Computed values

Formula  Symmetry  Functional  Surface energy per unit area [J/m2]
ZrSi2-type LuGe2 (010) surface  -  r2SCAN meta-GGA  1.1
RbSnTe3 (100) surface  P-1  r2SCAN+rVV10  0.2